Computed values

ordered FeSe<sub>0.5</sub>Te<sub>0.5</sub>, two-dimensional structure
functional: PBE
largest local magnetic moment (spin contribution): 1.769 Bohr magnetons

rhombohedral CoFe<sub>3</sub>Li<sub>4</sub>O<sub>8</sub> [R-3m, No. 166], +1% uniaxial deformation along [0001]
functional: r2SCAN
largest local magnetic moment (spin contribution): 4.086 Bohr magnetons